DFT results

When SnPb3C2Ge2 (space group Pmm2, #25) (biaxially strained by +0.8% in the (001) plane) is calculated with r2SCAN meta-GGA, the volume is 24.4 Å³ per atom. We ran r2SCAN meta-GGA on chalcopyrite ZnSiP2 and found that its volume is 18.9 Å³ per atom.